First-principles data

r2SCAN+rVV10 predicts that a loss peak (mostly the O-H stretch of weakly hydrogen-bonded OH bonded to Si; the higher in wavenumber of 2 such) in the infrared difference spectrum (after less before, reacting groups only, field normal to the surface, 20 cm-1 line width) of the step O-H* + SiMe3(OMe) → O-SiMe2(OMe)* + CH4 on (101) surface of α-cristobalite SiO$_{2}$ with 4.9 Q³ silanols/nm² (cell area 1.6 nm²) (remark: such values missed their lab check in r2SCAN+rVV10; the product may have lower forms) has a harmonic frequency ω of 3772 cm^-1. r2SCAN+rVV10 gives the band of the antisymmetric Mo-N stretch of N bonded to C and Mo (mixed with the C-N stretch of N bonded to C and Mo; rock of CH3 bonded to C; one mode per cell) at the reacting site after the step Si-H* + Mo(NtBu)2(NMe2)2 → Si-Mo(NtBu)2(NMe2)* + HNMe2 on H-saturated Si(100)-2×1 (two H per dimer, one on each Si) (cell area 1.2 nm²) (remark: the product may have lower forms) a harmonic frequency ω of 1134 cm^-1. r2SCAN+rVV10 predicts that the band of the bend of OH bonded to Al and Hf (the higher in wavenumber of 2 such; one mode per cell) at the reacting site after the step O-H* + AlEt3 → O-AlEt2* + C2H6 on hydroxylated monoclinic HfO$_{2}$(-111) with terminal and bridging OH densities of 2.3 and 2.3 nm⁻² respectively (cell area 1.3 nm²) (remark: such values missed their lab check in r2SCAN+rVV10; the product may have lower forms) has a harmonic frequency ω of 967 cm^-1.